BaGaAlTe₄ (P4/nbm) was studied in PET-OMat-S+D3(BJ) (machine-learned potential), where its volume per atom equals 33.9 Å³/atom.
Ca₂Zn₂Sb₂O (P6₃/mmc) was studied in HSE06, where its calculated VBM–CBM gap equals 1.07 eV.
Within PBEsol+DMFT, BaMoN₂ (P4/nmm) is found to have a maximum long-time d-shell magnetic moment in the paramagnetic phase of 0.538 μB, a maximum equal-time d-shell moment of 1.752 μB and a quasi-particle mass in units of the bare band mass of 1.690.
Within GFN1-xTB (tight binding), Al₈NP₇ (P4̄m2) (external pressure of 6 GPa) is found to have a volume per atom of 18.9 Å³/atom.
Within r²SCAN, BaAgAuF6 (C2) is found to have a softest optical mode frequency at q = 0 (negative if unstable) of 54.90 cm⁻¹.
Within r²SCAN, Hg₄Zn₃Se₂Te₅ (R3m) (biaxial ε∥ = +2.4%, (112̄0) plane) is found to have an out-of-plane strain normal to (112̄0) of -2.067 %.
Zr₂TiCu (P4/mmm) (under biaxial strain of +3% in the (100) plane, other dimensions fixed) was studied in HSE06, where its softest optical mode frequency at q = 0 (negative if unstable) equals 109.2 cm⁻¹.
Ga₂Al₂As₃Sb (R3m) was studied in PBEsol, where its volume per atom equals 24.2 Å³/atom.